Computed values

Within r²SCAN, GaAs:Sc (F-43m, N_Sc = 6.9×10²⁰ cm⁻³, 3.12% of Ga sites) (periodic array of neutral dopants, at the undoped r2SCAN lattice, no spin-orbit coupling) (remark: not checked against measurements) is found to have an energy of the L-point electron valley measured from the conduction-band edge, without doping of 0.409 eV and a doping shift ΔE_L − ΔE_c of the CB valley at L relative to the band edge of -0.008 eV.
Lu2Ni2In (#65) ((101) top surface, current along [10-1], single crystal with fully diffuse surfaces, with the a axis shorter than b) was studied in r²SCAN + a Boltzmann size-effect model (remark: not checked against measurements; its bulk resistivity comes from a calculation that missed its lab check), where its film resistivity ρ at t = 5 nm, T = 295 K equals 28.5 μΩ·cm, its film resistivity ρ at t = 10 nm, T = 295 K equals 19.7 μΩ·cm and its film resistivity ρ at t = 20 nm, T = 295 K equals 15.2 μΩ·cm.
Within LAK on r²SCAN geometries, an O atom (bonded to 2 In and 2 Ga; 3.56 Å from the defect) at an O vacancy (charge +2; the missing O was bonded to 1 In, 1 Ga and 1 Zn; nearest metals In at 2.1 Å, Ga at 2.4 Å, Zn at 2.7 Å, Ga at 3.6 Å and Ga at 3.7 Å) in a-InGaZnO4 obtained at a quenching rate of 3 K ps⁻¹ (remark: such values missed their lab check; a learned potential made the glass; includes a lasting rearrangement of the glass) is found to have a nuclear quadrupole coupling constant C_Q of ¹⁷O of -2.80 MHz.
Cl replacing O next to Nb replacing Zr in baddeleyite (zirconium(IV) oxide) (charge -1, spin 1/2, on the O site with 3 Zr at a mean 2.09 Å, about C1 symmetry, nucleus: Zr with 7 O at 2.11 to 2.31 Å, 3.02 Å from the atom with the most spin) was studied in DD-PBE0 on HSE06 geometries (remark: hardly checked against measurements for such a metal; the isotropic part is numerically unsure by about 3 MHz; the isotropic part lacks core polarization), where its isotropic component of the ⁹¹Zr hyperfine tensor equals -7.18 MHz.